DFT results

Within rev-vdW-DF2, the band of the Si-O stretch of O bonded to Hf and Si (mixed with the Hf-O stretch of O bonded to Hf and Si; motion of the slab's own bonds; one mode per cell) at the reacting site after the step O-HfCl3* + HCOOH → O-HfCl2(O2CH)* + HCl (earlier: HfCl4 binds at O-H and loses Cl as HCl) on hydroxylated (101) face of α-cristobalite SiO2 with 4.9 OH nm⁻² present as single silanols (lateral cell size 1.6 nm²) (remark: such values missed their lab check in r2SCAN+rVV10; the product may have lower forms) is found to have a harmonic wavenumber of 997 cm-1.